Computed values

| Formula | Space group | Theory | Result |
|---|---|---|---|
| Cr3W2Ge | R-3m | r2SCAN | μ_0M_s 0.020 T; spin polarization ratio at the Fermi level 8 % |
| Ir3Co7 | C2/m | r2SCAN | μ_0M_s 1.57 T; spin polarization ratio at the Fermi level -52 % |
| CoTl2Na2F6 | C2/m | r²SCAN+U | μ_0M_s 0.20 T |
| AgScY4 | P4/mmm | r2SCAN | μ_0M_s 0.048 T; spin polarization ratio at the Fermi level -9 % |
| K2Pu3O14Se2 | P-1 | r2SCAN | μ_0M_s 0.20 T |
| UK2Br6 | P-31m | r²SCAN+rVV10 | μ_0M_s 0.067 T |
| C32H24Cl2Cu2N4O6 | P-1 | r²SCAN+rVV10 | μ_0M_s 0.033 T |
| AlCo28 | I-43m | r2SCAN | μ_0M_s 1.84 T; spin polarization ratio at the Fermi level -56 % |